Simulation summary

## LiHg2TlSe2S2 [C2]
r2SCAN results
a: 13.31 Å
cell length b: 5.975 Å
length of lattice vector c: 5.971 Å
D$_{calc}$: 6.518 g/cc
mean distance to the closest neighbouring atom: 2.511 Å
cell angle beta (conventional cell): 116.5 degrees

## Ti4RhPd [P4/mmm]
HSE06 results
calculated bandgap energy: 0.00 eV

## titanium tin oxide Ti$_2$SnO$_6$ [P$\bar{3}$1m]
revTPSS results
atomic volume: 11.0 Å3/atom

## zinc lead mercury sulfide ZnPb$_2$HgS$_4$ [P$\bar{4}$2m], with the lattice vectors of ZnCd$_2$HgS$_4$
r2SCAN results
remark: without LO-TO splitting
highest-frequency Γ mode without LO–TO splitting: 369 1/cm

## Zn$_4$Cd$_4$S$_7$Se [P3m1]
HSE06 results
calculated bandgap energy: 1.77 eV

## barium indium lead chloride BaIn$_2$PbCl$_6$ [R3], with the lattice vectors of SrIn$_2$PbCl$_6$
HSE06 results
remark: without LO-TO splitting
highest-frequency Γ mode without LO–TO splitting: 230 1/cm

## Ba3Sr3S2Se4 [C2]
HSE06 results
atomic volume: 32.4 Å3/atom

## BaSr2CaO4 [Cmmm]
PBEsol+D3(BJ) results
enthalpy of formation: -2.94 eV/atom

## AlRbPH [P6$_3$mc]
B3LYP+SOC results
remark: without LO-TO splitting
highest-frequency Γ mode without LO–TO splitting: 1680 1/cm

## AgFr$_2$AsCl$_6$ [Fm$\bar{3}$m], biaxial ε$_∥$ = +1.2%, (001) plane
MS-B86bl results
energy relative to the unstrained structure: 0.049 meV per atom
mean in-plane stress σ$_∥$ (positive = tensile): 0.060 GPa

## Ga$_7$P$_5$As$_2$ [R3m]
PBEsol results
enthalpy of formation: -0.37 eV/atom

## Cd2MnI5Cl [Cm], +1.5% uniaxial strain along [100]
r2SCAN results
magnetic moment per atom: 0.56 μB/atom

## Rb2SBr4I2 [C2/m]
BEEF-vdW results
enthalpy of formation: -0.93 eV/atom

## Ga$_6$PAs$_5$ [C222]
PBEsol results
electron band mass: 0.04 m0

## Sc-Rh-Au compound ScRhAu$_2$ [P4/mmm], -3% [110] uniaxial strain
PET-MAD-S 1.6 (machine-learned potential) results
energy relative to the unstrained structure: 5.526 meV per atom
axial stress under uniaxial loading (tensile positive): -4.002 GPa

## Ga$_5$PAs$_3$Sb [Imm2]
r2SCAN+D3(BJ)-ATM results
enthalpy of formation: -0.38 eV/atom

## Y-Rh-Pd compound Y$_4$Rh$_3$Pd [P4/mmm]
HSE06 results
calculated bandgap energy: 0.00 eV

## Zr4GaGeC2 [P-6m2]
HSE03 results
remark: without LO-TO splitting
highest-frequency Γ mode without LO–TO splitting: 578 1/cm

## SnZn$_2$GeP$_4$ [I$\bar{4}$]
HSE06 results
remark: doubtful: it includes the strain energy of another functional's geometry
enthalpy of formation: -0.26 eV/atom

## Ga$_3$InP$_2$Sb$_2$ [Pm], -3% [100] uniaxial strain
r2SCAN-L results
DOS within ~0.2 eV of E$_F$: 0.035 states/eV per atom

## lead zinc sulfide PbZnS$_2$ [Pmn2$_1$], P = 1 GPa
rVV10 results
atomic volume: 25.1 Å3/atom

## AgInSe2 [R-3m], +0.75% uniaxial strain along [1-100]
r2SCAN results
wavenumber of the lowest-lying optical phonon at the Brillouin zone centre (negative if imaginary): 28.67 1/cm

## KHF$_2$ [R$\bar{3}$m]
SCAN+rVV10 results
enthalpy of formation: -2.43 eV/atom
observed: KHF2 (tetragonal, I4/mcm): formation enthalpy -920.1 kJ/mol (298 K)

## Pt-Cd compound Pt$_3$Cd [Pm$\bar{3}$m]
HSE06 results
wavenumber of the lowest-lying optical phonon at the Brillouin zone centre (negative if imaginary): 115.0 1/cm